Computed values

Calculations on a substitutional As impurity at the Sn site (site 2 of 2) in ordered Sn0.25Si0.75 in P3m1 (1-in-8 replacement) with AM05 (remark: doubtful: it includes the strain energy of another functional's geometry) yield a substitution energy of 0.03 eV.
Calculations on a substitutional P impurity at the Se site (site 3 of 4) in Sn4NbS6Se4 in P3m1 (1-in-12 replacement) with HSE06+D3(BJ) (remark: doubtful: it includes the strain energy of another functional's geometry) yield a substitution energy of 2.12 eV.
With HSE, we obtain for a substitutional Sn impurity at the Ga site (5-fold site) in Ga2PtIrLa in Cmme (1-in-12 replacement) a substitution energy of 0.64 eV.
With r²SCAN, we obtain for a substitutional Zn impurity at the Fe site in strontium iron niobate in Fm-3m (1-in-4 replacement) (remark: not the ground state) a substitution energy of 1.39 eV.
Calculations on Ga substituting for Si in Zr5Sn3Si in P63/mcm (1 in 4) with r²SCAN+D3(BJ) yield a substitution energy of 0.42 eV.
With HSE, we obtain for a substitutional Ti impurity at the Au site in In2Au in Fm-3m (1-in-8 replacement) a substitution energy of 1.82 eV.
With GAM, we obtain for Ba substituting for Rb in Rb2TeO2F4 in I4/m (1 in 8) a substitution energy of -1.41 eV.
Calculations on a substitutional Cl impurity at the S site (site 3 of 4) in ordered PtSSe0.75Te0.25 in Pm (1-in-8 replacement) with PET-OMat-S (machine-learned potential) (remark: doubtful: it includes the strain energy of another functional's geometry) yield a substitution energy of 0.11 eV.